Simulation summary

Calculations on a vacuum-separated HfO₂ (101) slab containing 5 cation planes and constructed from the tetragonal structure (space group P42/nmc) (orientation referred to a 3.6 Å × 3.6 Å × 5.2 Å cell, in-plane strain εxx = εyy = +1.5%, uncovered faces) with r2SCAN+rVV10 (remark: not checked against measurements) yield an in-plane stress along the 7.24 Å cell edge in the bulk crystal at the same strain (tensile positive) of 4.57 GPa, a bulk stress σyy at the same strain (y in-plane and perpendicular to the 7.24 Å cell edge, tension positive) of 2.21 GPa and an absolute in-plane shear stress of the equally strained bulk along the 7.24 Å lattice vector of 0.01 GPa.